Computed values

When trigonal Ti6O in P-31m (+2% uniaxial strain along [0001]) is calculated with LDA, the density of states N(E) averaged over approximately EF ± 0.2 eV is 0.813 states/eV per atom.

We ran r2SCAN on YbCo2Ga2 in I4/mmm (-1% biaxial strain in the (001) plane) (remark: doubtful: the average over energy may be far from the value at the Fermi level itself, and can even change the other way) and found that its density of states N(E) averaged over approximately EF ± 0.2 eV is 1.900 states/eV per atom.

When tetragonal Au3AgIn3Sb2 in I-4m2 (-3% biaxial strain in the (110) plane) is calculated with optB88-vdW, the density of states N(E) averaged over approximately EF ± 0.2 eV is 0.300 states/eV per atom.

We ran OFR2 on tetragonal MnCuZn6 in P4/mmm (+3% biaxial strain in the (001) plane) and found that its density of states N(E) averaged over approximately EF ± 0.2 eV is 0.319 states/eV per atom, its spin polarization near the Fermi level is -19.77 % and its largest on-site spin moment is 3.196 Bohr magnetons.

We ran MS-B86bl on cubic FeIr3 in Pm-3m and found that its density of states N(E) averaged over approximately EF ± 0.2 eV is 1.013 states/eV per atom, its mean Fermi velocity ⟨vF⟩ is 3.652 10⁵ m/s, its spin polarization near the Fermi level is 34.01 % and its largest on-site spin moment is 3.016 Bohr magnetons.

We ran PBEsol on GeSc2HfO6 in P-6m2 and found that its density of states N(E) averaged over approximately EF ± 0.2 eV is 0.187 states/eV per atom.

We ran HSE06 on monoclinic Ni4In2SnSb in Pm and found that its density of states N(E) averaged over approximately EF ± 0.2 eV is 0.323 states/eV per atom.

When hexagonal W2TiO6 in P-6m2 is calculated with HSE06, the density of states N(E) averaged over approximately EF ± 0.2 eV is 0.178 states/eV per atom.

When hexagonal Pd2Cu3In3 in P-62m is calculated with MGGAC, the density of states N(E) averaged over approximately EF ± 0.2 eV is 0.200 states/eV per atom.

When hexagonal MgInB4 in P6/mmm is calculated with LDA, the density of states N(E) averaged over approximately EF ± 0.2 eV is 0.187 states/eV per atom.

We ran HSEsol on CaPdSn2 in Cmcm (on the lattice of BaPdSn2) and found that its density of states N(E) averaged over approximately EF ± 0.2 eV is 0.376 states/eV per atom.

When monoclinic Sc3Zr2Co2 in C2/m (at 12 GPa) is calculated with BEEF-vdW, the density of states N(E) averaged over approximately EF ± 0.2 eV is 1.036 states/eV per atom.

We ran OFR2 on cubic perovskite BaBiO3 and found that its density of states N(E) averaged over approximately EF ± 0.2 eV is 0.161 states/eV per atom.

When orthorhombic ordered Ti0.75Hf0.25C in Cmmm (-2% biaxial strain in the (001) plane) is calculated with TM, the density of states N(E) averaged over approximately EF ± 0.2 eV is 0.144 states/eV per atom, the strain energy per atom is 15.85 meV per atom and the average in-plane stress (σxx + σyy)/2 (tensile > 0) is -12.06 GPa.

When orthorhombic UPt in Cmcm (+3.6% biaxial strain in the (001) plane) is calculated with PBEsol+SOC (remark: doubtful), the density of states N(E) averaged over approximately EF ± 0.2 eV is 2.431 states/eV per atom and the highest atom-resolved orbital moment mL in absolute value is 0.534 Bohr magnetons.

When 1T-VSe2 in P-3m1 (at 0.5 GPa) is calculated with LDA, the density of states N(E) averaged over approximately EF ± 0.2 eV is 0.746 states/eV per atom, the mean Fermi velocity ⟨vF⟩ is 3.261 10⁵ m/s and the largest on-site spin moment is 0.000 Bohr magnetons.

We ran TM on tetragonal TiCoCu in I4mm (at 2.5 GPa) and found that its density of states N(E) averaged over approximately EF ± 0.2 eV is 0.696 states/eV per atom, its mean Fermi velocity ⟨vF⟩ is 2.303 10⁵ m/s, its spin polarization near the Fermi level is -43.62 % and its largest on-site spin moment is 0.877 Bohr magnetons.

When TaMnPt2 in I4/mmm is calculated with LDA, the density of states N(E) averaged over approximately EF ± 0.2 eV is 0.612 states/eV per atom, the mean Fermi velocity ⟨vF⟩ is 4.274 10⁵ m/s, the spin polarization near the Fermi level is -2.11 %, the largest on-site spin moment is 2.349 Bohr magnetons, the MAE (positive for easy axis) is -0.595 meV per atom and the MAE density (easy axis if positive) is -6.677 MJ/m³.

We ran vdW-DF-cx on trigonal HfSnPtTe6 in P3m1 and found that its density of states N(E) averaged over approximately EF ± 0.2 eV is 0.335 states/eV per atom.

We ran PBEsol on Sc6MgZnN2 in R32 (remark: doubtful: the average over energy may be far from the value at the Fermi level itself, and can even change the other way) and found that its density of states N(E) averaged over approximately EF ± 0.2 eV is 0.800 states/eV per atom.

When UReB3 in P63/mmc (+3.6% biaxial strain in the (0001) plane) is calculated with LDA+SOC, the density of states N(E) averaged over approximately EF ± 0.2 eV is 0.940 states/eV per atom, the strain energy per atom is 56.93 meV per atom and the average in-plane stress (σxx + σyy)/2 (tensile > 0) is 21.46 GPa.

When orthorhombic NbNiSi3 in Cmmm (+0.8% uniaxial strain along [001]) is calculated with vdW-DF3-opt2, the density of states N(E) averaged over approximately EF ± 0.2 eV is 0.501 states/eV per atom.

When tetragonal NbCrN in P4/nmm is calculated with PBEsol, the density of states N(E) averaged over approximately EF ± 0.2 eV is 0.379 states/eV per atom.

We ran r2SCAN on L12 Pt3Sn (-1% uniaxial strain along [111]) and found that its density of states N(E) averaged over approximately EF ± 0.2 eV is 0.287 states/eV per atom, its mean Fermi velocity ⟨vF⟩ is 3.181 10⁵ m/s, its strain energy per atom is 0.988 meV per atom and its σ_uniaxial (tensile > 0) is -1.999 GPa.